DFT results

crystal, symmetry, system, method, calculated absorption onset relative to the band gap [eV], n(589 nm), optical birefringence at 589 nm
Sr2CaZnGaAsO4, P4/nmm, "gap: HSE06, wavelength: 589, thickness: 500", "an independent-particle absorption spectrum (r²SCAN, shifted to HSE06's gap)", 0.07, 2.48, 0.116